DFT results

Si_Y in cubic Y2O3 in #206 (charge state +1, C2 symmetry) was studied in RPBE at r²SCAN's lattice, where its mean distance from Si to 4 O neighbours (for the defect's Si) equals 1.702 Å.
Within HSE06 at r²SCAN's lattice, a nearest-neighbor Li_Zn–Si_Ga pair in InGaZnO4 in #10 (Ga/Zn row ordering, q = 0, point group C1) is found to have a mean distance from Si to 4 O neighbours (for the defect's Si) of 1.657 Å.
A nearest-neighbor Mg_Hf–Si_Hf pair in monoclinic HfO2 in #14 (charge state -2, C1 symmetry) was studied in PBEsol at r²SCAN's lattice, where its mean distance from Si to 4 O neighbours (for the defect's Si) equals 1.681 Å.
Within DFT (r2SCAN), Si on Zn's site in wurtzite ZnO in P63mc (charge +2, C3v symmetry) is found to have a mean distance from Si to 4 O neighbours (for the defect's Si) of 1.663 Å and a net spin moment of 0 μB.